Calculated properties

With a mean-field microkinetic model on rev-vdW-DF2 (worse than guessing on published processes), we obtain for Ni2Si thermal ALD (Ni(CH2CHCH2)2 → SiH3Cl) on Ni-terminated delta-Ni2Si(100) (b < a < c) (doses: 10 Pa for 2 s then 100 Pa for 10 s, with 5 s purges) (remark: this model missed its lab check; growth from the precursor alone may be false; the precursor already loosens a ligand as it lands; the model has no sink for the precursor's carbon, so any that stays limits growth; saturation is unsure, as dense layers rebuild the surface; self-limited growth, off the film's composition, with solid C favoured; not yet steady) a net GPC (Ni, 100 °C) of 0.25 atoms/nm² and a net GPC (Si, 100 °C) of 0.00 atoms/nm².
With a mean-field microkinetic model on rev-vdW-DF2 (worse than guessing on published processes), we obtain for thermal ALD of NiSi on Ni/Si-terminated NiSi(111) from Ni(CH2CHCH2)Cp, then SiHCl3, then H2 (doses: 10 Pa for 2 s then 100 Pa for 10 s then 100 Pa for 10 s, with 5 s purges) (remark: this model missed its lab check; the model has no sink for the precursor's carbon, so any that stays limits growth; some by-products' volatility is assumed; self-limited growth, off the film's composition, with solid C favoured) a net GPC (Ni, 400 °C) of 0.21 atoms/nm² and a net GPC (Si, 400 °C) of 0.13 atoms/nm².
With a mean-field microkinetic model on RPBE//rev-vdW-DF2 (worse than guessing on published processes), we obtain for thermal ALD of NiSi2 on Si-terminated NiSi2(111) from Ni(Me-amd)2, then SiCl4, then H2 (doses: 10 Pa for 2 s then 100 Pa for 10 s then 100 Pa for 10 s, with 5 s purges, Me-amd: N,N'-dimethylacetamidinate) (remark: this model missed its lab check; growth from the precursor alone may be false; the precursor already loosens a ligand as it lands; the model has no sink for the precursor's carbon, so any that stays limits growth; saturation is unsure, as dense layers rebuild the surface; self-limited growth, off the film's composition, with solid C favoured) a net GPC (Ni, 400 °C) of 1.5 atoms/nm² and a net GPC (Si, 400 °C) of 0.00 atoms/nm².